Calculated properties

* intermetallic Sc<sub>5</sub>Fe (P-1, No. 2): HSE average volume per atom 22 Å³/atom
* intermetallic RuCoNiAl, (100)-oriented slab, around 7 angstroms thick, outermost aluminum swapped out for iridium: HSE12s D(E) averaged from about 0.2 eV below to about 0.2 eV above E<sub>F</sub> 0.292 states/eV per atom, degree of spin polarisation around E<sub>F</sub> 4.73 %, largest single-site spin moment (m<sub>max</sub>) 2.530 μB
* ruthenium thallium fluoride RuTlF<sub>6</sub> (R-3, No. 148), Pb<sub>Ru</sub> center, 1/4 substitution: GGA-PBEsol net μ<sub>spin</sub> per cell 8 μB, largest single-site spin moment (m<sub>max</sub>) 1.634 μB
* (110)-oriented intermetallic Mg<sub>3</sub>Zn<sub>2</sub>Sn surface (P4/mmm, No. 123), film thickness 4.7 Å: BEEF-vdW (remark: doubtful: it includes the strain energy of another functional's geometry) surface formation energy 0.6 J/m^2
* BiSBr (P21/m), sheet, 2 layers: LDA ionization potential 6.9 eV
* Fe<sub>6</sub>B<sub>2</sub>Si (Immm, No. 71), Co<sub>Fe</sub> center (10-fold site), 1/24 substitution: MACE-MPA-0 (machine-learned potential) substitution energy E<sub>sub</sub> -0.2 eV
* ZnCuY<sub>2</sub>As<sub>2</sub>O<sub>2</sub> (P-4m2, No. 115): HSE12 D(E) averaged from about 0.4 eV below to about 0.4 eV above E<sub>F</sub> 0.132 states/eV per atom
* (010)-oriented Ba<sub>3</sub>NF<sub>3</sub> surface (P2<sub>1</sub>/m, No. 11), film thickness 8.0 Å: HSE surface formation energy 0.5 J/m^2
* intermetallic Zr<sub>3</sub>Ti<sub>2</sub>Ir<sub>3</sub> (P6<sub>3</sub>/mcm, No. 193), Ti<sub>Ir</sub><sup>×</sup> center, 32-atom supercell: HSE D(E) averaged from about 0.4 eV below to about 0.4 eV above E<sub>F</sub> 0.789 states/eV per atom
* tantalum nitride Ta<sub>4</sub>N<sub>5</sub>, (100)-oriented slab, ~14 Å thick: r²SCAN D(E) averaged from about 0.2 eV below to about 0.2 eV above E<sub>F</sub> 0.271 states/eV per atom
* intermetallic Co<sub>4</sub>Ga<sub>3</sub>Sn (R-3m, No. 166), V<sub>Co</sub><sup>×</sup> center (next to 6 Co, 7 Ga and 1 Sn), 32-atom supercell: GGA-PBEsol D(E) averaged from about 0.4 eV below to about 0.4 eV above E<sub>F</sub> 0.582 states/eV per atom, degree of spin polarisation around E<sub>F</sub> 0.58 %, largest single-site spin moment (m<sub>max</sub>) 0.628 μB
* titanium manganese oxide Ti<sub>3</sub>MnO<sub>8</sub> (Cm, No. 8): r2SCAN+rVV10 average volume per atom 12 Å³/atom
* InGaP2 (Cm): PBEsol+D3(BJ) (remark: doubtful: it includes the strain energy of another functional's geometry) formation energy -0.2 eV per atom
* Bi<sub>5</sub>SbS<sub>4</sub>Te<sub>5</sub> (Cm, No. 8), 2D form, layer count 1: r2SCAN+D3(BJ) cleavage energy E<sub>cl</sub> 0.3 J/m^2
* magnesium lead tin sulfide Mg<sub>2</sub>Pb<sub>2</sub>SnS<sub>5</sub> (R-3m, No. 166), (11-20) face, film thickness 3.9 Å: TASK calculated min. direct gap 3.301 eV
* calcium beryllium nitride CaBe<sub>2</sub>N<sub>2</sub> (I4/mcm, No. 140): PET-OMat-S+D3(BJ) (machine-learned potential) formation energy -1.2 eV per atom
* intermetallic Ni<sub>4</sub>Zn (I4/m, No. 87): MACE-MPA-0 (machine-learned potential) average volume per atom 11 Å³/atom
* Bi<sub>2</sub>HoO<sub>4</sub>Cl (P4/mmm, No. 123): Hartree-Fock largest single-site spin moment (m<sub>max</sub>) 4.007 μB
* Hf2Zr4TiN7 (Cm), neutral Zr vacancy (site 4 of 4), 42-atom cell: GGA-PBEsol D(E) averaged from about 0.4 eV below to about 0.4 eV above E<sub>F</sub> 0.313 states/eV per atom
* intermetallic IrGaAl<sub>4</sub> (I4<sub>1</sub>/amd, No. 141): HSE calculated bandgap energy 0.0 eV
* GaIn<sub>5</sub>P<sub>4</sub>Sb<sub>2</sub> (C222, No. 21), Sb<sub>In</sub><sup>×</sup> center (site 1 of 3), 24-atom simulation cell, with respect to the elemental phases: optB88-vdW (remark: doubtful: it includes the strain energy of another functional's geometry) formation enthalpy 1.7 eV
* MgBi2O6 (P42/mnm), Co substituting for Bi, 1 in 8: r2SCAN+rVV10 calculated HOMO-LUMO energy gap ΔE<sub>HL</sub> 0.192 eV
* chalcopyrite GaAgSe<sub>2</sub>, Cu<sub>Ga</sub> center, 1/8 substitution: TM (remark: doubtful: it includes the strain energy of another functional's geometry) substitution energy E<sub>sub</sub> 2.1 eV
* (101)-oriented intermetallic FeRh<sub>3</sub>Al<sub>2</sub> surface (P4/mmm, No. 123), film thickness 5.6 Å: N12 (remark: doubtful: it includes the strain energy of another functional's geometry) surface formation energy 2.6 J/m^2